DFT results

- rutile TiO2 (110) with no adsorbates, reaction ZnEt2 → ZnEt* + Et* (dissociative adsorption), 1.15 nm² surface cell: r2SCAN+rVV10 (remark: sensitive to the slab's thickness) d(Zn–O) at the TS (bond formed) 2.10 Å, d(C–Ti) at the TS (bond formed) 2.41 Å, d(Zn–C) at the TS (bond cleaved) 2.09 Å, ν_i(TS), lower bound 274 cm^-1